1. tetragonal Al-Ga-Sn-Bi compound AlGaSnBi2 (#131): r²SCAN-L (remark: doubtful: it includes the strain energy of another functional's geometry) energy relative to the P4/nmm order -0.648 meV/atom
2. In2AsP (Imm2): vdW-DF3-opt2 (remark: doubtful: it includes the strain energy of another functional's geometry) energy relative to the P4/nmm order 1.905 meV/atom